Computed values

BaCu$_{4}$S$_{3}$ (space group #62)
functional: r2SCAN
energy of formation: -0.8 eV per atom

BaO (space group #176)
functional: r2SCAN+rVV10
energy of formation: -2.6 eV per atom
measured: BaO (Fm-3m): formation enthalpy = -133.4 kcal/mol (heat of oxidation per mole of metal)

Li2LaCeF8 (space group I-4)
functional: r2SCAN+U
energy of formation: -4.0 eV per atom

BaCr$_{2}$PaO$_{8}$ (space group #2)
functional: r2SCAN+U
energy of formation: -2.7 eV per atom

Y$_{6}$Pd$_{5}$Zn (space group #65)
functional: r2SCAN
energy of formation: -0.8 eV per atom

LaCuAg (space group #12)
functional: r2SCAN
energy of formation: -0.2 eV per atom

Rb3Cd2FeCl9 (space group C2/m)
functional: r2SCAN+U+rVV10
energy of formation: -1.7 eV per atom

La$_{6}$Sb$_{2}$Te$_{3}$Se (space group #12)
functional: r2SCAN+rVV10
energy of formation: -1.8 eV per atom

Rb$_{2}$Li$_{2}$ThTe$_{4}$ (space group #12)
functional: r2SCAN+rVV10
energy of formation: -1.4 eV per atom

BaPbSn (space group #156)
functional: r2SCAN
energy of formation: -0.7 eV per atom

La$_{2}$RuAl$_{3}$ (space group #166)
functional: r2SCAN
energy of formation: -0.5 eV per atom

FrCmCl4 (space group P-1)
functional: r2SCAN+rVV10
energy of formation: -2.5 eV per atom